Task: estimate the r²SCAN result for monoclinic CuY4O7 (C2/m).
Answer: percent change of axes for 1 percent of volume (a) 0.10, percent change of axes for 1 percent of volume (b) 0.25 and percent change of axes for 1 percent of volume (c) 0.51

Q: What does r²SCAN give for rhombohedral AlScCO (R-3m)?
A: The static dielectric constant is 21.8.

Q: What does r²SCAN give for orthorhombic In6Ba4O13 (Iba2)?
A: The vibrational free energy (50 K) is 49 meV/atom, the vibrational free energy (100 K) is 46 meV/atom, the vibrational free energy (200 K) is 32 meV/atom, the vibrational free energy (298 K) is 8 meV/atom, the vibrational free energy (600 K) is -103 meV/atom and the vibrational free energy (1000 K) is -307 meV/atom.

Task: estimate the HSE06 with spin–orbit coupling result for tetragonal GaZn2AgO4 (I-42m).
Answer: undoped Seebeck coefficient (900 K) -778 μV/K